We ran TASK on r2SCAN geometries on β-Ga2O3:La (C2/m, [La] = 6.3×10²⁰ cm⁻³, on 1.67% of Ga sites) (neutral impurity under periodic boundary conditions, site surrounded by 6 O, cell held at the undoped r2SCAN lattice, without spin-orbit coupling) (remark: not checked against measurements) and found that its mean energy of the La f level in the conduction band (above the valence band edge) is 7.60 eV, its bottom of the La f level in the conduction band (above the valence band edge) is 7.16 eV, its top of the La f level in the conduction band (above the valence band edge) is 8.00 eV, its filling of the La f level in the conduction band is 0.0 % and its share on La of the La f level in the conduction band is 56 %.